InPO4 (indium orthophosphate) (No. 141); MS2; mh* (harmonic average over directions): 9.191 m₀
Al2CTe (No. 122); r²SCAN; mh* (harmonic average over directions): 0.412 m₀; Hill shear modulus: 59.89 GPa; VRH Young's modulus: 148.8 GPa; elastic stiffness constant C11: 160.0 GPa; elastic stiffness constant C12: 54.33 GPa
HgMgZnS2Se (Pm); mBJ; mh* (harmonic average over directions): 0.478 m₀
Ag2MnSiS3Se (No. 8); HLE16; mh* (harmonic average over directions): 1.411 m₀; maximum spin magnetic moment on a single atom: 4.568 Bohr magnetons
CsIF2 (No. 194); PBEsol; mh* (harmonic average over directions): 1.916 m₀; elastic stiffness constant C11: 17.99 GPa; elastic stiffness constant C12: 10.20 GPa; elastic stiffness constant C13: 10.42 GPa; elastic stiffness constant C33: 15.73 GPa
Na2HgSnSe3S (No. 1); r²SCAN; mh* (harmonic average over directions): 0.592 m₀; Hill shear modulus: 7.03 GPa; VRH Young's modulus: 19.38 GPa; highest Γ-point phonon frequency of the simulation cell: 330.4 1/cm; ΔE_mix vs. I-4 Na2HgSnSe4 and I-4 Na2HgSnS4: 0.733 meV per atom; ν (Hill average): 0.379
Al6P2As3Sb (P3m1); r2SCAN+D3(BJ); mh* (harmonic average over directions): 0.297 m₀
BeCu2SiTe4 (No. 82); r²SCAN; mh* (harmonic average over directions): 0.243 m₀